compound & symmetry & system & theory & remark & smallest-magnitude principal value of the ¹⁷O hyperfine tensor [MHz] & oxygen-17 hyperfine interaction tensor eigenvalue with the middle absolute value [MHz] & largest-magnitude principal value of the ¹⁷O hyperfine tensor [MHz] & core contribution to the ¹⁷O Fermi contact term [MHz] \\
\hline
cubic Y2O3 & Ia-3 & Ge on Y's site next to a vacancy of O, charge -2, spin 1/2, on the Y site with 6 O at a mean 2.28 Å, about C1 symmetry, nucleus: O with 4 Y at 2.27 to 2.36 Å, 3.7 Å from the atom with the most spin & HSE06 & - & -5.43 & -5.58 & -13.5 & 1.89 \\
θ-Al2O3 & C2/m & Ga on Al's site next to Mg on Al's site, charge +1, spin 1, on the Al site with 4 O at a mean 1.77 Å and the Al site with 6 O at a mean 1.93 Å, about C1 symmetry, nucleus: O with 2 Al at 1.83 to 1.97 Å and 1 Mg at 2.10 Å, 3.18 Å from the atom with the most spin & HSE06 & - & 35.2 & 35.8 & -147 & 51.0 \\
monoclinic HfO2 & P21/c & Nb on Hf's site next to Y on Hf's site, charge -1, spin 1/2, about C1 symmetry, nucleus: O with 3 Hf at 2.10 to 2.28 Å and 1 Nb at 2.22 Å, 2.22 Å from the atom with the most spin & HSE06 & - & 2.90 & 4.57 & -6.09 & 1.21 \\
rutile GeO2 & - & Ir_Ge, charge 0, spin 1/2, about D2h symmetry, nucleus: O with 3 Ge at 1.86 to 1.92 Å, 3.47 Å from the atom with the most spin, mean of 4 alike & HSE06 & - & 0.62 & 0.71 & 1.41 & 0.12 \\
monoclinic ZrO2 & - & Cl_O–N_O, charge +1, spin 1/2, on the O site with 3 Zr at a mean 2.09 Å and the O site with 3 Zr at a mean 2.09 Å, about C1 symmetry, nucleus: O with 3 Zr at 2.10 to 2.13 Å, 2.72 Å from the atom with the most spin & HSE06 & this charge is never the stable one & -11.5 & -11.8 & -30.3 & 5.01 \\
quartz (SiO2) & P3221 & C_O–Zr_Si, charge +1, spin 1/2, about C1 symmetry, nucleus: O with 2 Si at 1.60 to 1.62 Å, 2.88 Å from the atom with the most spin & HSE06 & a lower, rearranged state exists & -2.73 & -2.92 & -13.6 & 2.67 \\
B1 MgO & - & B_Mg–H_i, charge +1, spin 1/2, about Cs symmetry, nucleus: O with 1 H at 1.15 Å and 5 Mg at 2.12 to 2.14 Å, 2.62 Å from the atom with the most spin & HSE06 & this charge is never the stable one & -111 & -111 & -190 & 20.5 \\
wurtzite ZnO & P63mc & Cu on Zn's site next to Sn on Zn's site, charge +2, spin 1/2, about C1 symmetry, nucleus: O with 1 Cu at 1.89 Å and 3 Zn at 1.95 to 2.01 Å, 1.89 Å from the atom with the most spin & HSE06 & - & -6.42 & -6.93 & -42.0 & 9.22 \\
hexagonal La2O3 & P-3m1 & Ti_La, charge +2, spin 1/2, about Cs symmetry, nucleus: O with 1 Ti at 1.83 Å and 3 La at 2.57 to 2.79 Å, 2.97 Å from the atom with the most spin, mean of 2 alike & HSE06 & - & 0.05 & 0.26 & -16.0 & 4.51 \\
zircon (ZrSiO4) & - & Al_Si–H_i, charge +1, spin 1/2, about C1 symmetry, nucleus: O with 1 Al at 1.81 Å and 2 Zr at 2.23 to 2.34 Å, with the most spin & HSE06 & - & 75.8 & 77.8 & -299 & 106 \\
rutile TiO2 & P42/mnm & Rh_Ti, charge +2, spin 3/2, about C2 symmetry, nucleus: O with 1 Rh at 1.82 Å and 2 Ti at 2.19 to 2.20 Å, 1.82 Å from the atom with the most spin, mean of 2 alike & HSE06 & the ground state is unsure & -6.04 & 19.2 & -59.1 & 29.6 \\
hafnon (HfSiO4) & - & B_Si–N_O, charge -1, spin 1/2, about Cs symmetry, nucleus: O with 1 Si at 1.62 Å and 2 Hf at 2.11 to 2.25 Å, 2.88 Å from the atom with the most spin, mean of 2 alike & HSE06 & - & -3.45 & -3.56 & -11.7 & 1.93 \\
w-AlN & - & O_N–Sc_Al, charge 0, spin 1/2, about C1 symmetry, nucleus: O with 3 Al at 1.84 to 1.96 Å and 1 Sc at 2.14 Å, part of the defect, 2.14 Å from the atom with the most spin & HSE06 & - & -55.7 & -56.0 & -77.6 & 4.19 \\
β-Ga2O3 & C2/m & Ca_Ga–Ga_i, charge +1, spin 1/2, on the Ga site with 6 O at a mean 2.00 Å, about C1 symmetry, nucleus: O with 4 Ga at 1.90 to 2.11 Å, 2.92 Å from the atom with the most spin & HSE06 & this charge is never the stable one & -69.7 & -69.7 & -99.8 & 7.07 \\
bixbyite In2O3 & Ia-3 & Mg_In–Mg_In, charge -1, spin 1/2, on the In site with 6 O at a mean 2.18 Å and the In site with 6 O at a mean 2.19 Å, about C1 symmetry, nucleus: O with 1 Mg at 2.10 Å and 3 In at 2.17 to 2.24 Å, 2.62 Å from the atom with the most spin & HSE06 & this charge is never the stable one & -3.55 & -3.76 & -49.2 & 13.0 \\